Calculated properties

AM05 predicts that the Ca-Mg-Y-Zn compound CaMgYZn (F-43m) has a density of states within about 0.2 eV of the Fermi level of 0.770 states/eV per atom and a mean Fermi velocity of 4.064 10⁵ m/s.

rev-vdW-DF2 gives the (100) surface plane of Zr-Pt-Ga compound Zr4PtGa (I422) (13.3 Å thin film) a density of states within about 0.2 eV of the Fermi level of 1.167 states/eV per atom.